Computed values

At the PBEsol level, Pt1 Sc2 (space group Pnma) (r2SCAN structure, axes b < a < c) shows a ρλ along the a axis at constant λ of 33.0 ×10⁻¹⁶ Ω m², a resistivity–mean free path product for transport along b, constant-λ approximation of 15.5 ×10⁻¹⁶ Ω m², a product of bulk resistivity and electron mean free path for current along c, with constant mean free path of 19.9 ×10⁻¹⁶ Ω m² and a resistivity × mean free path (constant MFP, based on direction-averaged conductivity) of 20.7 ×10⁻¹⁶ Ω m².
According to r2SCAN, hexagonal TiB₂ (r2SCAN structure) has a ρλ along the a axis at constant λ of 20.8 ×10⁻¹⁶ Ω m², a product of bulk resistivity and electron mean free path for current along c, with constant mean free path of 26.9 ×10⁻¹⁶ Ω m² and a resistivity × mean free path (constant MFP, based on direction-averaged conductivity) of 22.5 ×10⁻¹⁶ Ω m².
According to HSE06, Zr5Sn3B (space group P63/mcm) (r2SCAN structure) has a ρλ along the a axis at constant λ of 48.9 ×10⁻¹⁶ Ω m², a product of bulk resistivity and electron mean free path for current along c, with constant mean free path of 12.5 ×10⁻¹⁶ Ω m² and a resistivity × mean free path (constant MFP, based on direction-averaged conductivity) of 24.8 ×10⁻¹⁶ Ω m².
According to TASK, B1 ZrN (remark: not checked against measurements) has a ρ₀λ product (constant mean free path approximation) of 6.69 ×10⁻¹⁶ Ω m².
According to LAK, YPdIn (space group P-62m) (r2SCAN structure) has a ρλ along the a axis at constant λ of 26.0 ×10⁻¹⁶ Ω m², a product of bulk resistivity and electron mean free path for current along c, with constant mean free path of 9.82 ×10⁻¹⁶ Ω m² and a resistivity × mean free path (constant MFP, based on direction-averaged conductivity) of 16.8 ×10⁻¹⁶ Ω m².
At the r2SCAN level, LuPb3 (space group Pm-3m) (r2SCAN structure) shows a ρ₀λ product (constant mean free path approximation) of 9.93 ×10⁻¹⁶ Ω m².
According to r2SCAN + SOC, Bi2 Pt3 Se2 (space group I2₁3) (r2SCAN structure) has a ρ₀λ product (constant mean free path approximation) of 38.6 ×10⁻¹⁶ Ω m².
At the r2SCAN + SOC level, cubic SrSi₂ (r2SCAN structure) (remark: its Fermi surface is small, so slight doping could change this greatly; it has a gap, or nearly one, in some functional, so may be no metal) shows a ρ₀λ product (constant mean free path approximation) of 275 ×10⁻¹⁶ Ω m².
At the r2SCAN + SOC level, B2 YMg (space group Pm-3m) (r2SCAN structure) shows a ρ₀λ product (constant mean free path approximation) of 12.0 ×10⁻¹⁶ Ω m².
At the PBEsol level, C54 TiSi₂ (space group Fddd) (with a the shortest axis and c the longest) (remark: not checked against measurements) shows a ρλ along the a axis at constant λ of 10.8 ×10⁻¹⁶ Ω m², a resistivity–mean free path product for transport along b, constant-λ approximation of 12.1 ×10⁻¹⁶ Ω m², a product of bulk resistivity and electron mean free path for current along c, with constant mean free path of 13.8 ×10⁻¹⁶ Ω m² and a directionally averaged resistivity–mean free path product, constant-λ approximation of 12.1 ×10⁻¹⁶ Ω m².
According to PBEsol, Ca5 Pt2 (space group C2/c) (r2SCAN structure, axes b < c < a) has a resistivity × mean free path (constant MFP, based on direction-averaged conductivity) of 28.5 ×10⁻¹⁶ Ω m².
According to HSE06, Al1 Pt2 (space group Pmma) (r2SCAN structure, axes b < c < a) has a ρλ along the a axis at constant λ of 48.4 ×10⁻¹⁶ Ω m², a resistivity–mean free path product for transport along b, constant-λ approximation of 45.2 ×10⁻¹⁶ Ω m², a product of bulk resistivity and electron mean free path for current along c, with constant mean free path of 75.3 ×10⁻¹⁶ Ω m² and a resistivity × mean free path (constant MFP, based on direction-averaged conductivity) of 53.5 ×10⁻¹⁶ Ω m².